harmonic transition-state theory on RPBE//rev-vdW-DF2 predicts that the reaction Ru(EtCp)2* → Ru(cyclo[C(CH2CH3)CCHCHCH])(EtCp)* + H* on Ru(10-15) (remark: the barrier may be too low, as DFT didn't follow the whole path; the reactant is unbound in this method, so this means little) has a log10 of the forward rate constant in s⁻¹ (200 °C) of 12.7, a log10 of the forward rate constant in s⁻¹ (300 °C) of 12.7 and a log10 of the forward rate constant in s⁻¹ (400 °C) of 12.7.
harmonic transition-state theory on RPBE//rev-vdW-DF2 predicts that the reaction HCOOH* → HCOO* + H* on Mo(110) precovered with 2.7 CH2CHCH2 per nm² (1.12 nm² cell) (remark: the barrier may be too high, as the path starts above the reactants' lowest state) has a log10 of the forward rate constant in s⁻¹ (200 °C) of 12.5, a log10 of the forward rate constant in s⁻¹ (300 °C) of 12.8, a log10 of the forward rate constant in s⁻¹ (400 °C) of 13.0 and a log10 of the backward rate constant in s⁻¹ (300 °C, per site at unit coverages) of 0.1.